Computed values

We ran r2SCAN on the Mg–Be complex (Mg$_{Ga}$–Be$_{i}$) in hexagonal GaN (charge +1, Cs symmetry, local vibrational mode: the 6th highest of 8, in a phonon gap) and found that its share of the mode's kinetic energy (on an N 1.66 Å from the defect's Be) is 0.29, its share of the mode's kinetic energy (on an N 1.67 Å from the defect's Be) is 0.28, its share of the mode's kinetic energy (on the defect's Be) is 0.15, its share of the mode's kinetic energy (on an N 1.71 Å from the defect's Be) is 0.08, its share of the mode's kinetic energy (on a Ga 2.26 Å from the defect's Be, the higher in share of 2 such) is 0.05 and its share of the mode's kinetic energy (on a Ga 2.26 Å from the defect's Be, the lower in share of 2 such) is 0.04.